compound; symmetry; system; method; mean U by linear response in r2SCAN [eV]; mean V to the ligands by linear response in r2SCAN [eV]
CaCu3Sn4O12; Im-3; element: Cu; r2SCAN+U+V; 7.14; 1.14
CuCdF4; I4/mcm; element: Cu; r2SCAN+U+V; 6.55; 1.53